1. Ba3CaTi4O12 (space group I4mm): r2SCAN+rVV10 modulus of rigidity 77 GPa, Young's modulus (Y) 191 GPa
2. Sr₂CuTeO₆ (space group I4/m, #87): r2SCAN+U modulus of rigidity 55 GPa, Young's modulus (Y) 146 GPa
3. Pb5ZrTi4O15 (space group Cmm2): r2SCAN+U modulus of rigidity 47 GPa, Young's modulus (Y) 119 GPa
4. Sc4SiTe3 (space group P2/c): r2SCAN+rVV10 modulus of rigidity 42 GPa, Young's modulus (Y) 106 GPa